Calculated properties

compound	space group	system	method	remark	zero phonon line (electron capture at charge +3) [eV]	relaxation energy (electron capture at charge +3) [eV]	mean phonon energy (electron capture at charge +3) [meV]	lower bound on the Huang Rhys factor (electron capture at charge +3)	classical barrier to nonradiative capture (electron capture at charge +3) [eV]	emission width at 300 K (electron capture at charge +3) [eV]
tetraboron carbide	No. 8	chlorine-on-carbon substitution, 2a site, CN = 4 (B), d_avg = 1.56 Å	r2SCAN with HSE06 band edges	an unsure finite-size correction	2.01	0.19	83	2.3	4.40	0.31